InAlSb₂ (P4̄m2) | HSE | complexity factor of the holes in HSE06 0.7 | hole mass in HSE06, in the lightest direction 0.26 mₑ | hole mass in HSE06, in the heaviest direction 0.43 mₑ | least vertical distance from the holes' band to the next, near its edge, in HSE06 0.10 eV | assured complexity factor of the holes in HSE06 0.7 | assured density-of-states mass of the holes in HSE06 0.24 mₑ
Pb₂Se₅ (P1) | HSE | complexity factor of the holes in HSE06 1.4 | hole mass in HSE06, in the lightest direction 0.30 mₑ | hole mass in HSE06, in the heaviest direction 2.01 mₑ | least vertical distance from the holes' band to the next, near its edge, in HSE06 0.42 eV | assured complexity factor of the holes in HSE06 1.4 | assured density-of-states mass of the holes in HSE06 0.59 mₑ
Tl₄PbTe₃ (I4/mcm) | HSE | complexity factor of the holes in HSE06 5.0 | hole mass in HSE06, in the lightest direction 0.15 mₑ | hole mass in HSE06, in the heaviest direction 0.27 mₑ | least vertical distance from the holes' band to the next, near its edge, in HSE06 0.60 eV | assured complexity factor of the holes in HSE06 5.0 | assured density-of-states mass of the holes in HSE06 0.62 mₑ
BeGeAs₂ (I4̄2d) | HSE | complexity factor of the holes in HSE06 1.3 | hole mass in HSE06, in the lightest direction 0.33 mₑ | hole mass in HSE06, in the heaviest direction 0.36 mₑ | least vertical distance from the holes' band to the next, near its edge, in HSE06 0.03 eV | assured complexity factor of the holes in HSE06 1.3 | assured density-of-states mass of the holes in HSE06 0.42 mₑ
SrMg₂Ga₂N₄ (Cm) | HSE | complexity factor of the holes in HSE06 2.0 | hole mass in HSE06, in the lightest direction 1.90 mₑ | hole mass in HSE06, in the heaviest direction 2.75 mₑ | least vertical distance from the holes' band to the next, near its edge, in HSE06 0.01 eV | assured complexity factor of the holes in HSE06 1.9 | assured density-of-states mass of the holes in HSE06 3.09 mₑ
zinc blende InAs (F4̄3m) | HSE | complexity factor of the holes in HSE06 1.7 | hole mass in HSE06, in the lightest direction 0.45 mₑ | hole mass in HSE06, in the heaviest direction 0.45 mₑ | least vertical distance from the holes' band to the next, near its edge, in HSE06 0.00 eV | assured complexity factor of the holes in HSE06 1.7 | assured density-of-states mass of the holes in HSE06 0.63 mₑ
marcasite-type RuP₂ (Pnnm) | HSE | complexity factor of the holes in HSE06 4.3 | hole mass in HSE06, in the lightest direction 0.26 mₑ | hole mass in HSE06, in the heaviest direction 0.37 mₑ | least vertical distance from the holes' band to the next, near its edge, in HSE06 0.00 eV | assured complexity factor of the holes in HSE06 1.5 | assured density-of-states mass of the holes in HSE06 0.41 mₑ
CuAu-ordered InAlAs₂ (P4̄m2) | HSE | complexity factor of the holes in HSE06 0.7 | hole mass in HSE06, in the lightest direction 0.32 mₑ | hole mass in HSE06, in the heaviest direction 0.58 mₑ | least vertical distance from the holes' band to the next, near its edge, in HSE06 0.12 eV | assured complexity factor of the holes in HSE06 0.7 | assured density-of-states mass of the holes in HSE06 0.31 mₑ
Sc3InS6 (R3) | HSE | complexity factor of the holes in HSE06 1.0 | hole mass in HSE06, in the lightest direction 0.50 mₑ | hole mass in HSE06, in the heaviest direction 1.21 mₑ | least vertical distance from the holes' band to the next, near its edge, in HSE06 0.00 eV | assured complexity factor of the holes in HSE06 1.0 | assured density-of-states mass of the holes in HSE06 0.82 mₑ
Ag2BeSiS4 (I-4) | HSE | complexity factor of the holes in HSE06 3.2 | hole mass in HSE06, in the lightest direction 0.97 mₑ | hole mass in HSE06, in the heaviest direction 1.95 mₑ | least vertical distance from the holes' band to the next, near its edge, in HSE06 0.26 eV | assured complexity factor of the holes in HSE06 3.2 | assured density-of-states mass of the holes in HSE06 2.53 mₑ
MgCd₄Te₅ (I4̄m2) | HSE | complexity factor of the holes in HSE06 1.3 | hole mass in HSE06, in the lightest direction 0.59 mₑ | hole mass in HSE06, in the heaviest direction 0.67 mₑ | least vertical distance from the holes' band to the next, near its edge, in HSE06 0.02 eV | assured complexity factor of the holes in HSE06 1.3 | assured density-of-states mass of the holes in HSE06 0.73 mₑ
wurtzite BP (P6₃mc) | HSE | complexity factor of the holes in HSE06 1.2 | hole mass in HSE06, in the lightest direction 0.40 mₑ | hole mass in HSE06, in the heaviest direction 0.57 mₑ | least vertical distance from the holes' band to the next, near its edge, in HSE06 0.03 eV | assured complexity factor of the holes in HSE06 1.2 | assured density-of-states mass of the holes in HSE06 0.50 mₑ
BaCu₂SnS₄ (P3₁21) | HSE | complexity factor of the holes in HSE06 1.1 | hole mass in HSE06, in the lightest direction 0.78 mₑ | hole mass in HSE06, in the heaviest direction 2.72 mₑ | least vertical distance from the holes' band to the next, near its edge, in HSE06 0.01 eV | assured complexity factor of the holes in HSE06 1.1 | assured density-of-states mass of the holes in HSE06 1.12 mₑ
Ba2YAlTe5 (Cmc21) | HSE | complexity factor of the holes in HSE06 0.9 | hole mass in HSE06, in the lightest direction 0.32 mₑ | hole mass in HSE06, in the heaviest direction 0.95 mₑ | least vertical distance from the holes' band to the next, near its edge, in HSE06 0.06 eV | assured complexity factor of the holes in HSE06 0.9 | assured density-of-states mass of the holes in HSE06 0.52 mₑ
GaGeSe (R3̄m) | HSE | complexity factor of the holes in HSE06 3.7 | hole mass in HSE06, in the lightest direction 0.19 mₑ | least vertical distance from the holes' band to the next, near its edge, in HSE06 0.15 eV | assured complexity factor of the holes in HSE06 3.7 | assured density-of-states mass of the holes in HSE06 0.68 mₑ
BaAs₂ (Pc) | HSE | complexity factor of the holes in HSE06 1.9 | hole mass in HSE06, in the lightest direction 0.99 mₑ | hole mass in HSE06, in the heaviest direction 3.39 mₑ | least vertical distance from the holes' band to the next, near its edge, in HSE06 0.04 eV | assured complexity factor of the holes in HSE06 1.8 | assured density-of-states mass of the holes in HSE06 2.03 mₑ